DFT results

[r²SCAN+rVV10] Ga2ZnSiAs4(110) surface in I-42m: surface formation energy = 0.90 J/m²
[the study of a molecule's splitting in DFT (r²SCAN, on a path from the gas that only a learned potential relaxed)] NiCo2V(111) surface in P4/mmm (remark: on (111)): energy barrier for dissociating gaseous H2S on the surface (r²SCAN) = 0.00 eV
[r²SCAN+U] betaII-FeLi2SiO4: B_0 = 98 GPa
[r²SCAN+rVV10] CdMg3Se4 in P-43m: calculated E_gap = 2.59 eV
[derived from a search for surface states (r²SCAN+rVV10)] Ag2BaTe2 in Pnma (remark: may differ on a face or cut of like energy): semilocal E_g(surface)/E_g(bulk) = 100 %
[r²SCAN+rVV10] Ba2GeN in P21/c: shear modulus G = 10 GPa, tensile modulus = 27 GPa
[r²SCAN+rVV10] AlZn2AgSe4 in I-42m: crystal density = 5.17 g/cm^3, energy above the convex hull of competing phases = 10 meV/atom, cohesive energy = 3.39 eV/atom
[DFT-r2SCAN] ReNb4(12-35) surface in R-3m: electron work function = 3.81 eV
[r²SCAN+rVV10] Ta2CrS6 in C2/m (remark: the magnetic order is undecided): net magnetization = 0.28 μB/atom
[DFT-HSE06] HgMg4S5 in R3m: calculated direct band gap = 2.28 eV, calculated band gap with SOC = 2.27 eV
[DFT-r2SCAN] TaLaBa2O6 in C2/m: average volume per atom = 16.2 Å^3/atom
[DFT-r2SCAN] Cd2Ge2As3P(30-1) surface in C2: surface formation energy = 0.62 J/m²